SOGGA run on cubic Ba2MgO6Se (space group Fm-3m) finished: mean electron mass = 0.30 m_e
TASK run on triclinic CdHgO6V2 (space group P1) (remark: doubtful) finished: mean electron mass = 1.74 m_e
LDA run on trigonal O2Sn (space group P-3m1), sheet, 2 monolayers finished: mean electron mass = 0.30 m_e
r²SCAN run on orthorhombic ordered ZnS0.2Te0.8 (space group Imm2) finished: mean electron mass = 0.14 m_e
r²SCAN run on monoclinic N4NbO2TaY2 (space group Pm) (remark: doubtful) finished: mean electron mass = 1.13 m_e
PBEsol run on tetragonal O4TaY (space group I41/amd) finished: mean electron mass = 0.59 m_e
HSE06 run on monoclinic BeCdHgTe3 (space group Cm) finished: mean electron mass = 0.11 m_e
rev-vdW-DF2 run on monoclinic AlGa3In2Se6 (space group Cm) finished: mean electron mass = 0.22 m_e
vdW-DF-cx run on triclinic HgSeTe4Zn4 (space group P1) finished: mean electron mass = 0.07 m_e
PBEsol run on orthorhombic HgMg3Se2Te2 (space group Cmm2) finished: mean electron mass = 0.12 m_e
LDA run on monoclinic BeHg4MgS6 (space group Cm) finished: mean electron mass = 0.09 m_e
PBEsol run on orthorhombic Au2O3 (space group Fdd2) finished: mean electron mass = 0.92 m_e
HSEsol run on monoclinic ClRhTe (space group C2/m), sheet, 3 monolayers finished: mean electron mass = 0.65 m_e
optPBE-vdW run on tetragonal AlMnSi (space group I4mm) (remark: doubtful) finished: mean electron mass = 1.04 m_e
PBEsol run on tetragonal AgAlLiScSe4 (space group I-4) finished: mean electron mass = 0.77 m_e
r²SCAN+rVV10 run on orthorhombic BGa2N3 (space group Amm2) finished: mean electron mass = 0.41 m_e
r²SCAN run on rhombohedral Al4NP3 (space group R3m) finished: mean electron mass = 0.23 m_e
HSE06 run on monoclinic Cu2GeHgSSe3 (space group Cm) finished: mean electron mass = 0.08 m_e
r²SCAN+rVV10 run on monoclinic Pb2Se3Sn2Te (space group Cm) finished: mean electron mass = 0.22 m_e
r²SCAN+D3(BJ) run on LiCN4H2O (space group P-1), sheet, 2 layers finished: mean electron mass = 4.73 m_e
PBEsol run on Cs2Rb2Ag3AuS2Se2 (space group P1) (remark: doubtful: it relaxed to a cell whose proportions differ from the given one's by over 8%) finished: mean electron mass = 0.43 m_e
optB86b-vdW run on Sn2Te5 (space group C2/m) (remark: doubtful) finished: mean electron mass = 0.20 m_e
PBEsol run on tetragonal NbO5V (space group P4/nmm) (remark: doubtful) finished: mean electron mass = 0.93 m_e
r²SCAN run on tetragonal O7Si2Y2 (space group P43212) finished: mean electron mass = 1.26 m_e
TASK run on hexagonal CsLiMoO4 (space group P63) (remark: doubtful) finished: mean electron mass = 6.81 m_e
r²SCAN+D4 run on monoclinic Al2As3Cd3GaSe3 (space group Cm) finished: mean electron mass = 0.10 m_e
r²SCAN run on tetragonal AsCaLi (space group P4/nmm) finished: mean electron mass = 0.25 m_e
LAK run on rhombohedral AsCl6Li2Rb (space group R-3) finished: mean electron mass = 1.23 m_e
LDA run on monoclinic Br6Mn2Pb (space group C2/m) (remark: doubtful) finished: mean electron mass = 1.65 m_e
r²SCAN+D3(BJ) run on orthorhombic Ca2MgS2Te (space group Immm) (remark: doubtful) finished: mean electron mass = 0.45 m_e
HSE06 run on HgZn2Se2Te (space group P3m1) finished: mean electron mass = 0.08 m_e
r²SCAN-L run on tetragonal Cd4Po2SSe (space group I-4) (remark: doubtful: the gap is so narrow that the bands may be inverted) finished: mean electron mass = 0.03 m_e